Calculations on gaseous MoF3Cl (name: chlorotrifluoromolybdenum) with ωB97X-D3(BJ) yield a Mo-F distance (center to ligand) of 1.843 Å, a Mo-Cl distance of 2.241 Å, a Cl-Mo-F angle of 105 degrees and a F-Mo-F angle of 114 degrees.

Calculations on the gas-phase formation of Mo(OOH)F$_5$ and HF from MoF$_6$ and H$_2$O$_2$ by protonolysis with ωB97X-D3(BJ) yield a Mo-F distance (reacting bond in the first reactant) of 1.82 Å, a Mo-F Mayer bond order (reacting bond in the first reactant) of 0.97, a Hirshfeld charge on the Mo in the first reactant of 1.15 e, a H-O distance (reacting bond in the second reactant) of 0.97 Å and a H-O Mayer bond order (reacting bond in the second reactant) of 0.98.

With ωB97X-D3(BJ), we obtain for the exit-channel complex of the gas-phase MoO$_2$F$_2$ + SiH$_2$Cl$_2$ → MoO$_2$(SiHCl$_2$)F + HF silylation (in the singlet electronic state) a Mo-F distance (bond that the reaction breaks) of 2.46 Å, a Mo-F Mayer bond order (bond that the reaction breaks) of 0.19, a H-Si distance (bond that the reaction breaks) of 2.78 Å, a H-Si Mayer bond order (bond that the reaction breaks) of 0.00, a Mo-Si distance (bond that the reaction forms) of 2.55 Å and a Mo-Si Mayer bond order (bond that the reaction forms) of 0.90.

With ωB97X-D3(BJ), we obtain for the MoF$_6$ + SiH(CH$_3$)$_3$ → MoHF$_5$ + SiF(CH$_3$)$_3$ ligand-exchange transition state in the gas phase (singlet pathway) a Mo-F distance (breaking bond) of 2.00 Å, a Mo-F Mayer bond order (breaking bond) of 0.57, a Si-H distance (breaking bond) of 1.67 Å, a Si-H Mayer bond order (breaking bond) of 0.34, a Mo-H distance (forming bond) of 1.76 Å and a Mo-H Mayer bond order (forming bond) of 0.57.

Calculations on the gas-phase protolysis MoOF4 + HN(CH3)2 → MoO(N(CH3)2)F3 + HF with ωB97X-D3(BJ) yield a Mo-F distance (reacting bond in the first reactant) of 1.84 Å, a Mo-F Mayer bond order (reacting bond in the first reactant) of 0.90, a Hirshfeld charge on the Mo in the first reactant of 1.13 e, a H-N distance (reacting bond in the second reactant) of 1.01 Å and a H-N Mayer bond order (reacting bond in the second reactant) of 0.98.

Calculations on the gas-phase reaction MoOF4 + B(OH)(OSiH3)2 → MoO(OB(OSiH3)2)F3 + HF (second reactant: a molecular model of boron's hydroxyl; surface modeled: silica) with ωB97X-D3(BJ) yield a Mo-F distance (reacting bond in the first reactant) of 1.84 Å, a Mo-F Mayer bond order (reacting bond in the first reactant) of 0.90, a Hirshfeld charge on the Mo in the first reactant of 1.13 e, a H-O distance (reacting bond in the second reactant) of 0.96 Å and a H-O Mayer bond order (reacting bond in the second reactant) of 0.91.

With ωB97X-D3(BJ), we obtain for the ligand-exchange pathway from MoOF$_4$ + Si$_2$H$_6$ to MoH(O)F$_3$ + SiH$_3$SiH$_2$F in the gas phase a Mo-F distance (reacting bond in the first reactant) of 1.84 Å, a Mo-F Mayer bond order (reacting bond in the first reactant) of 0.90, a Hirshfeld charge on the Mo in the first reactant of 1.13 e, a Si-H distance (reacting bond in the second reactant) of 1.49 Å, a Si-H Mayer bond order (reacting bond in the second reactant) of 0.95 and a Hirshfeld charge on the Si at the reaction site in the second reactant of 0.2 e.

Calculations on the transition state for the abstraction channel leading to MoOF$_3$ + CH$_3$F in the gas-phase reaction of MoOF$_4$ with CH$_3$ (on the doublet surface) with ωB97X-D3(BJ) yield a Mo-F distance (breaking bond) of 1.89 Å, a Mo-F Mayer bond order (breaking bond) of 0.70, a C-F distance (forming bond) of 2.12 Å and a C-F Mayer bond order (forming bond) of 0.15.

Calculations on the ligand-exchange pathway from MoO$_2$F$_2$ + SiH$_2$Cl$_2$ to MoO$_2$ClF + SiH$_2$ClF in the gas phase with ωB97X-D3(BJ) yield a Mo-F distance (reacting bond in the first reactant) of 1.84 Å, a Mo-F Mayer bond order (reacting bond in the first reactant) of 0.82, a Hirshfeld charge on the Mo in the first reactant of 1.10 e, a Si-Cl distance (reacting bond in the second reactant) of 2.04 Å, a Si-Cl Mayer bond order (reacting bond in the second reactant) of 1.18 and a Hirshfeld charge on the Si in the second reactant of 0.35 e.

With ωB97X-D3(BJ), we obtain for the MoH(O)F$_3$···SiH$_3$SiH$_2$F product complex formed by gas-phase ligand exchange between MoOF$_4$ and Si$_2$H$_6$ (in the singlet electronic state) a Mo-F distance (bond that the reaction breaks) of 2.52 Å, a Mo-F Mayer bond order (bond that the reaction breaks) of 0.15, a Si-H distance (bond that the reaction breaks) of 4.06 Å, a Si-H Mayer bond order (bond that the reaction breaks) of 0.00, a Mo-H distance (bond that the reaction forms) of 1.68 Å and a Mo-H Mayer bond order (bond that the reaction forms) of 0.92.

With ωB97X-D3(BJ), we obtain for the pre-reaction complex of the gas-phase ligand exchange MoOF$_4$ + AlH$_3$ → MoH(O)F$_3$ + AlH$_2$F (in the singlet electronic state) a Mo-F distance (bond that the reaction breaks) of 1.83 Å, a Mo-F Mayer bond order (bond that the reaction breaks) of 0.98, a Al-H distance (bond that the reaction breaks) of 1.76 Å, a Al-H Mayer bond order (bond that the reaction breaks) of 0.39, a Mo-H distance (bond that the reaction forms) of 1.86 Å and a Mo-H Mayer bond order (bond that the reaction forms) of 0.57.

Calculations on the ligand-exchange pathway from MoOF$_4$ + Al(CH$_3$)$_3$ to MoO(CH$_3$)F$_3$ + Al(CH$_3$)$_2$F in the gas phase with ωB97X-D3(BJ) yield a Mo-F distance (reacting bond in the first reactant) of 1.84 Å, a Mo-F Mayer bond order (reacting bond in the first reactant) of 0.90, a Hirshfeld charge on the Mo in the first reactant of 1.13 e, a Al-C distance (reacting bond in the second reactant) of 1.96 Å, a Al-C Mayer bond order (reacting bond in the second reactant) of 1.05 and a Hirshfeld charge on the Al in the second reactant of 0.59 e.

Calculations on the ligand-exchange pathway from MoF$_6$ + Al(CH$_3$)$_3$ to Mo(CH$_3$)F$_5$ + Al(CH$_3$)$_2$F in the gas phase with ωB97X-D3(BJ) yield a Mo-F distance (reacting bond in the first reactant) of 1.82 Å, a Mo-F Mayer bond order (reacting bond in the first reactant) of 0.97, a Hirshfeld charge on the Mo in the first reactant of 1.15 e, a Al-C distance (reacting bond in the second reactant) of 1.96 Å, a Al-C Mayer bond order (reacting bond in the second reactant) of 1.05 and a Hirshfeld charge on the Al in the second reactant of 0.59 e.

With ωB97X-D3(BJ), we obtain for the gas-phase formation of MoO$_2$(NH$_2$NH)F and HF from MoO$_2$F$_2$ and N$_2$H$_4$ by protonolysis a Mo-F distance (reacting bond in the first reactant) of 1.84 Å, a Mo-F Mayer bond order (reacting bond in the first reactant) of 0.82, a Hirshfeld charge on the Mo in the first reactant of 1.10 e, a H-N distance (reacting bond in the second reactant) of 1.02 Å and a H-N Mayer bond order (reacting bond in the second reactant) of 0.99.

With ωB97X-D3(BJ), we obtain for the MoO$_2$F$_2$ + HI → MoO$_2$FI + HF TS (protolysis, gas phase) (singlet pathway) a Mo-F distance (breaking bond) of 2.03 Å, a Mo-F Mayer bond order (breaking bond) of 0.48, a H-I distance (breaking bond) of 1.74 Å, a H-I Mayer bond order (breaking bond) of 0.69, a Mo-I distance (forming bond) of 2.89 Å and a Mo-I Mayer bond order (forming bond) of 0.61.

Calculations on the gas-phase MoOF$_4$···Si(OH)(OSiH$_3$)$_3$ reactant complex leading to MoO(OSi(OSiH$_3$)$_3$)F$_3$ + HF (singlet; second reactant: a molecular model of a lone silanol; surface modeled: silica) with ωB97X-D3(BJ) yield a Mo-F distance (bond that the reaction breaks) of 1.85 Å, a Mo-F Mayer bond order (bond that the reaction breaks) of 0.90, a H-O distance (bond that the reaction breaks) of 0.96 Å, a H-O Mayer bond order (bond that the reaction breaks) of 0.90, a Mo-O distance (bond that the reaction forms) of 2.36 Å and a Mo-O Mayer bond order (bond that the reaction forms) of 0.24.

With ωB97X-D3(BJ), we obtain for the MoOF$_4$ + N$_2$H$_4$ → MoO(NH$_2$NH)F$_3$ + HF TS (protolysis, gas phase) (singlet pathway) a Mo-F distance (breaking bond) of 2.27 Å, a Mo-F Mayer bond order (breaking bond) of 0.35, a H-N distance (breaking bond) of 1.26 Å, a H-N Mayer bond order (breaking bond) of 0.45, a Mo-N distance (forming bond) of 2.11 Å and a Mo-N Mayer bond order (forming bond) of 1.24.

With ωB97X-D3(BJ), we obtain for the reactant complex of the gas-phase reaction MoF6 + Si(NH2)4 → Mo(NHSi(NH2)3)F5 + HF (singlet; second reactant: a molecular model of an amino group; surface modeled: silicon nitride) a Mo-F distance (bond that the reaction breaks) of 1.86 Å, a Mo-F Mayer bond order (bond that the reaction breaks) of 0.95, a H-N distance (bond that the reaction breaks) of 1.02 Å, a H-N Mayer bond order (bond that the reaction breaks) of 0.92, a Mo-N distance (bond that the reaction forms) of 2.24 Å and a Mo-N Mayer bond order (bond that the reaction forms) of 0.65.

With ωB97X-D3(BJ), we obtain for the product complex of the gas-phase protolysis MoOF4 + HI → MoOF3I + HF (singlet) a Mo-F distance (bond that the reaction breaks) of 2.53 Å, a Mo-F Mayer bond order (bond that the reaction breaks) of 0.19, a H-I distance (bond that the reaction breaks) of 2.72 Å, a H-I Mayer bond order (bond that the reaction breaks) of 0.05, a Mo-I distance (bond that the reaction forms) of 2.66 Å and a Mo-I Mayer bond order (bond that the reaction forms) of 1.09.